{"compound": "ScInGaN3", "space_group": "P3m1", "system": "-0.8% biaxial strain in the (10-10) plane", "method": "PBE", "volume [Å³/atom]": 11.4}
{"compound": "Ca2TiGeN4", "space_group": "I-4", "system": "-2% biaxial strain in the (001) plane", "method": "PET-OMat-S+D3(BJ) (machine-learned potential)", "energy relative to the unstrained cell [meV/atom]": 2.255, "mean in-plane stress, positive in tension [GPa]": -1.450}
{"compound": "MoTaN2", "space_group": "#164", "method": "PET-OMat-S (machine-learned potential)", "volume [Å³/atom]": 10.5}
{"compound": "Mn2Co2Fe", "space_group": "#139", "method": "MACE-MPA-0 (machine-learned potential)", "remark": "without LO-TO splitting", "highest zone-center phonon frequency [cm-1]": 232}